{"formula": "thermal ALD of Cu on Cu(111) from [CuI]3, then B2H6", "case": "doses: 10 Pa for 2 s then 100 Pa for 10 s, with 5 s purges", "xc": "a mean-field microkinetic model on rev-vdW-DF2 (worse than guessing on published processes)", "remark": "this model missed its lab check; growth may be false or begin too cold, as the functionals may put it too far downhill; self-limited growth, with solid B favoured", "net growth per cycle of copper at a deposition temperature of 200 °C [atoms/nm²]": 0.84, "net growth per cycle of copper at a deposition temperature of 300 °C [atoms/nm²]": 3.7}